{"compound": "Ge3Si5", "space_group": "Amm2", "system": "neutral Cu interstitial, under +1% of biaxial strain in the (100) plane ({110} on the underlying cubic axes), 32-atom cell, Ge-rich", "method": "r2SCAN", "remark": "doubtful: it includes the strain energy of another functional's geometry", "E_f [eV]": 1.74}
{"compound": "AgLa3GeS7", "space_group": "#173", "system": "neutral lanthanum vacancy, 24-atom supercell, elemental reference states", "method": "PBE", "E_f [eV]": 8.11}
{"compound": "Zn2MgS2Se", "space_group": "#156", "system": "neutral magnesium self-interstitial, 24-atom supercell, elemental reference states", "method": "PBE", "E_f [eV]": 2.00}
{"compound": "Al5W", "space_group": "#182", "system": "neutral tungsten vacancy, supercell size: 36 atoms, chemical potential limit: Al-rich", "method": "r2SCAN+rVV10", "remark": "doubtful: it includes the strain energy of another functional's geometry", "E_f [eV]": 1.87}
{"compound": "ordered In0.5Ga0.5S", "space_group": "#164", "system": "neutral sulfur-on-gallium antisite, (0001) biaxial strain ε = +0.75%, 32-atom cell, relative to the pure elements", "method": "LDA", "remark": "doubtful: it includes the strain energy of another functional's geometry", "E_f [eV]": 2.13}
{"compound": "YPdAl", "space_group": "P31m", "system": "neutral Pd vacancy (next to 3 Al and 6 Y), 27-atom cell, from the pure elements", "method": "PBE", "remark": "doubtful: it includes the strain energy of another functional's geometry", "E_f [eV]": 2.19}
{"compound": "Au", "system": "neutral monovacancy, 27-atom supercell, elemental reference states", "experiment": "Au (fcc, Fm-3m): vacancy formation energy 0.98 eV", "method": "PET-OMat-S (machine-learned potential)", "E_f [eV]": 0.24}
{"compound": "Ge2Si", "space_group": "#156", "system": "neutral germanium-on-silicon antisite (site 4 of 4), supercell size: 48 atoms, chemical potential limit: Ge-rich", "method": "PBEsol", "remark": "doubtful", "E_f [eV]": 0.12}